BeZn₃TeS₃ (space group #160) by PBEsol -> direction-averaged hole mass m_h (harmonic mean) 0.379 m₀, isotropic shear modulus μ (Hill approximation) 35.32 GPa, Hill-averaged Young's modulus 91.12 GPa, C11 125.2 GPa, C12 47.87 GPa
AlPSiS (space group P3m1) by TASK -> direction-averaged hole mass m_h (harmonic mean) 0.649 m₀
Li₂CdSiS₂Te₂ (space group #42) by LDA -> direction-averaged hole mass m_h (harmonic mean) 0.632 m₀
RbCsCd2As2 (space group P-3m1) by TASK -> direction-averaged hole mass m_h (harmonic mean) 0.112 m₀
ordered CaMg₀.₅Cd₀.₅O₂ (space group #65) by PBEsol (remark: doubtful) -> direction-averaged hole mass m_h (harmonic mean) 0.907 m₀
SrZrSi₂O₇ (space group #63) by PBEsol -> direction-averaged hole mass m_h (harmonic mean) 3.719 m₀, isotropic shear modulus μ (Hill approximation) 37.99 GPa, Hill-averaged Young's modulus 100.3 GPa, isotropic Poisson ratio (VRH) 0.320, polycrystalline longitudinal elastic wave velocity v_l 5.972 km/s
Li₂TiF₆ (space group #162) by PBEsol (remark: doubtful) -> direction-averaged hole mass m_h (harmonic mean) 2.101 m₀
Mg4S2SeTe (space group Cm) by r²SCAN (remark: doubtful) -> direction-averaged hole mass m_h (harmonic mean) 0.664 m₀